DFT results

When a 2D sheet of SnPtS$_4$ is calculated with DFT (PBEsol), the E$_{vac}$ − E$_{CBM}$ is 4.86 eV.
We ran r2SCAN meta-GGA on the (001) surface of Sr$_2$PdO$_3$ [#71] (12.7-Å-thick slab) and found that its E$_{vac}$ − E$_{CBM}$ is 2.33 eV.
We ran DFT (PBE) on a film with its surfaces parallel to the (10$\bar{1}$0) planes of CdSe (thickness ~15 Å, S replacing the outermost Se atoms) and found that its E$_{vac}$ − E$_{CBM}$ is 4.64 eV.
We ran HSE06@PBE on a sheet of GeS2 [P42/nmc] (3 layers) and found that its E$_{vac}$ − E$_{CBM}$ is 4.05 eV.
We ran revPBE on the (001) surface of β-SnTe (6.3-Å-thick slab) and found that its E$_{vac}$ − E$_{CBM}$ is 3.13 eV. In experiments on SnTe (cubic, Fm-3m), the electron affinity is 4.5 eV (298 K).
We ran DFT (PBE) on the (001) surface of monoclinic AlNbO$_4$ (6.2-Å-thick slab) and found that its E$_{vac}$ − E$_{CBM}$ is 3.16 eV.
We ran DFT (PBEsol) on the (11$\bar{2}$0) surface of LiGaSe$_2$ [#160] (12.2-Å-thick slab) and found that its E$_{vac}$ − E$_{CBM}$ is 4.71 eV.
When the (100) surface of Cd$_2$SSe [#31] (4.2-Å-thick slab) is calculated with HSE06@PBE, the E$_{vac}$ − E$_{CBM}$ is 3.63 eV.
When the (11$\bar{2}$0) surface of hexagonal ZnSe (4.0-Å-thick slab) is calculated with DFT-LDA, the E$_{vac}$ − E$_{CBM}$ is 3.17 eV. When ZnSe (F-43m) is measured, the electron affinity is 4.09 eV (300 K).
We ran DFT (PBEsol) on the (0001) surface of SiSn [#194] (13.8 Å film with H-terminated surfaces) and found that its E$_{vac}$ − E$_{CBM}$ is 4.08 eV.
We ran DFT (PBE) on the (100) surface of SrCaTi$_2$O$_6$ [#121] (10.8-Å-thick slab) and found that its E$_{vac}$ − E$_{CBM}$ is 3.76 eV.
We ran HSE06@PBE on a film with its surfaces parallel to the (10$\bar{1}$0) planes of Sr$_2$MgH$_6$ (ca. 9 Å thick, in the ordered crystal's own setting) and found that its E$_{vac}$ − E$_{CBM}$ is 1.05 eV.